Simulation summary

formula & symmetry & system & theory & remark & result \\
\hline
ZrPt$_{2}$Se$_{3}$Te$_{3}$ & P31m, trigonal & in the TiPt$_{2}$Se$_{3}$Te$_{3}$ lattice & HSE06+D3(BJ) & doubtful & computed direct gap E$_{g}$,dir 0.384 eV \\
CsUZrTe$_{5}$ & Pmma, orthorhombic & - & r2SCAN & doubtful & net spin moment 0.26 μ_B/atom \\